First-principles data

Formula	Case	Method	Mean length of the bonds involved in the stretch [Å]	Bond-parallel Cartesian force constant k_∥ between the two bonded atoms [eV/Å²]	H···O hydrogen bond distance [Å]
(101) surface of α-cristobalite SiO2 with 4.9 Q³ silanols/nm²	band of the O-H stretch of weakly hydrogen-bonded OH bonded to Si (the lower in wavenumber of 2 such; 3 modes per cell) at the reacting site before the step O-SiMe3* + AlCl3 → O-AlCl2* + SiMe3Cl (earlier: SiMe3(NMe2) binds at O-H and loses NMe2 as HNMe2), cell area 1.6 nm²	r2SCAN+rVV10	0.968	47.0	2.31